First-principles data

| Compound | Space group | Case | Method | Remark | Highest phonon wavenumber at q = 0 (without LO–TO splitting) [cm-1] |
|---|---|---|---|---|---|
| tetragonal GaHgInTe4 | I-4 | - | GGA-PBE | without LO-TO splitting | 192 |
| rhombohedral AlO6ScY2 | R3 | - | SevenNet-l3i5 (machine-learned potential) | without LO-TO splitting | 627 |
| FePd | Pm-3m | - | EAM (force field) | not the ground state; without LO-TO splitting | 226 |
| rhombohedral IrPt | R-3m | (10-10) in-plane biaxial strain of +1.5% | GGA-PBEsol | without LO-TO splitting | 190 |
| trigonal AlCu2GaO4 | P-3m1 | (10-10) in-plane biaxial strain of +2.4% | MACE-MPA-0 (machine-learned potential) | without LO-TO splitting | 672 |
| Al4PAs3 | Pmm2 | - | GFN1-xTB (tight binding) | without LO-TO splitting | 404 |
| NaAgO4 | P2/m | - | SevenNet-l3i5 (machine-learned potential) | without LO-TO splitting | 1042 |
| MgHgS2 | R3m | - | DFT-LDA | without LO-TO splitting | 341 |
| cubic CoTa2 | Fm-3m | - | EAM (force field) | without LO-TO splitting | 252 |
| trigonal CdHgTe2 | P3m1 | - | GGA-PBEsol | without LO-TO splitting | 143 |
| cubic Rb2Se | - | (110) in-plane biaxial strain of +1.6% | GGA-PBE | without LO-TO splitting | 92 |
| trigonal Fe2NiPd | P3m1 | - | PET-OMat-S (machine-learned potential) | without LO-TO splitting | 284 |
| S2W | - | isolated sheet | GGA-PBE | without LO-TO splitting | 423 |
| wurtzite CdSe | - | ε_biax = +2.4% in the (0001) plane, all other strains zero | r²SCAN | without LO-TO splitting | 173 |
| rhombohedral CNbSiV | R3m | - | PET-MAD-S 1.6 (machine-learned potential) | without LO-TO splitting | 652 |
| hexagonal Cu2InSb | P-6m2 | - | SevenNet-0 (machine-learned potential) | without LO-TO splitting | 206 |
| CsCl-type AlRu | - | - | r²SCAN | without LO-TO splitting | 325 |
| Cs2CuYBr6 | Fm-3m | - | r2SCAN+SOC | without LO-TO splitting | 188 |
| cubic CoFeO6Pb2 | Fm-3m | - | PET-OMat-S (machine-learned potential) | without LO-TO splitting | 553 |
| S2Sn | - | isolated sheet, strained +1.5% along both in-plane axes | PET-OMat-S (machine-learned potential) | without LO-TO splitting | 336 |
| Fe3PdPt3Ni5 | Pmmm | - | EAM (force field) | doubtful: it relaxed to a cell whose proportions differ from the given one's by over 8%; without LO-TO splitting | 297 |
| HfSi | Cmmm | - | GGA-PBEsol | without LO-TO splitting | 318 |
| cubic Mg4O8SnTi | F-43m | keeping the Mg4SnSiO8 lattice | GGA-PBEsol | without LO-TO splitting | 776 |
| HfSi5N8 | I-4 | - | PET-OMat-S+D3(BJ) (machine-learned potential) | without LO-TO splitting | 960 |